compound	space group	case	theory	mean outward shift of the defect site's first shell of neighbours [Å]	largest shift of a host atom [Å]
AlPtHf	P31m	neutral Pt$_{Al}$, 27-atom supercell	DFT-r2SCAN	0.000	0.246
Sn4S3Se4Te	Pm	neutral S-on-Sn antisite (next to 4 S and 2 Se), 24-atom cell	r2SCAN+D3(BJ)	0.008	0.545